We ran LAK ΔSCF on r2SCAN geometries on an O atom (neighbours Zn at 1.89 Å (which has 4 O), Zn at 1.99 Å (5 O), In at 2.15 Å (5 O), In at 2.39 Å (4 O); 3.57 Å from the defect) at an O vacancy (charge 0; the missing O was bonded to 2 In and 1 Ga; nearest metals In at 1.7 Å, In at 1.9 Å, Ga at 2.3 Å, In at 3.3 Å and In at 3.7 Å) in amorphous 3:1:2 indium-gallium-zinc oxide (remark: not checked against measurements; a learned potential made the glass; it may ionize in a larger cell) and found that its O 1s core-level shift (CLS) from the mean O binding energy in the pristine film is -0.51 eV.